First-principles data

| Crystal | Space group | Functional | Result |
|---|---|---|---|
| In1 P2 Rb2 S7 | C2/m | r2SCAN+rVV10 | Rb-site V_zz 1.01 ×10²¹ V/m²; EFG asymmetry parameter η at the Rb site 0.45; magnitude of the Rb quadrupole coupling constant 3.25 MHz; highest NQR transition frequency for Rb 1.68 MHz; In-site V_zz -8.19 ×10²¹ V/m²; EFG asymmetry parameter η at the In site 0.21 |
| Mn3Rh5B2 | P4/mbm | DFT-r2SCAN | NN Rh–B separation 2.12 Å; NN Mn–Rh separation 2.58 Å; NN Mn–B separation 2.59 Å |